At the DFT-r2SCAN level, GaAs (F-43m) at a substitutional Ti doping level of 6.9×10²⁰ cm⁻³ (Ga-site dopant fraction x = 3.12%) (without spin-orbit coupling, r2SCAN cell size and shape kept as before doping, periodically spaced neutral dopants, local point group -42m) (remark: not checked against measurements; another form is close in energy, and other methods may prefer it) shows a calculated average energy above E$_{V}$ of the second-lowest majority-spin defect band in the gap of 1.03 eV, a calculated bottom of the second majority-spin impurity band from the bottom of the gap, above the valence-band edge of 0.97 eV, a calculated upper band edge of the second-lowest majority-spin defect band in the gap, relative to the valence band top of 1.10 eV, a filling of the second-lowest majority-spin impurity band in the gap of 0.0 %, a share on Ti of the second-lowest majority-spin impurity band in the gap of 79 % and a weight of the second-lowest majority-spin in-gap impurity band on the atoms neighboring Ti of 3 %.